Simulation summary

We ran a mean-field microkinetic model on optB88-vdW//rev-vdW-DF2 (worse than guessing on published processes) on the thermal ALD process for WSi2 with WF6 as the first precursor and Si2H6 as the second reactant on Si-terminated tetragonal WSi2(112) (doses: 10 Pa for 2 s then 100 Pa for 10 s, with 5 s purges) (remark: this model missed its lab check; some by-products' volatility is assumed; saturation is unsure, as dense layers rebuild the surface; no growth of WSi2; that may be false, as this functional puts deposition too far uphill) and found that its net growth per cycle (GPC) of Si at 100 °C is 0.00 atoms/nm², its net growth per cycle (GPC) of W at 100 °C is 0.00 atoms/nm², its net growth per cycle (GPC) of Si at 200 °C is 0.00 atoms/nm² and its net growth per cycle (GPC) of W at 200 °C is 0.065 atoms/nm².

We ran a mean-field microkinetic model on r2SCAN+rVV10//rev-vdW-DF2 (worse than guessing on published processes) on thermal ALD of TiSi2 on Si-terminated C54 TiSi2(111) using TiF4 followed by SiH4 (doses: 10 Pa for 2 s then 100 Pa for 10 s, with 5 s purges) (remark: this model missed its lab check; some by-products' volatility is assumed; saturation is unsure, as dense layers rebuild the surface; self-limited growth) and found that its net growth per cycle (GPC) of Si at 300 °C is 2.8 atoms/nm² and its net growth per cycle (GPC) of Ti at 300 °C is 1.4 atoms/nm².

We ran a mean-field microkinetic model on optB88-vdW//rev-vdW-DF2 (worse than guessing on published processes) on thermal ALD of TaSi2 on Si-terminated TaSi2(10-12) from Ta(CH3)3Cl2, then Si2H6 (doses: 10 Pa for 2 s then 100 Pa for 10 s, with 5 s purges) (remark: this model missed its lab check; the model has no sink for the precursor's carbon, so any that stays limits growth; saturation is unsure, as dense layers rebuild the surface; no growth of TaSi2, with solid SiC favoured; that may be false, as this functional puts deposition too far uphill) and found that its net growth per cycle (GPC) of Si at 300 °C is 0.00 atoms/nm² and its net growth per cycle (GPC) of Ta at 300 °C is 0.00 atoms/nm².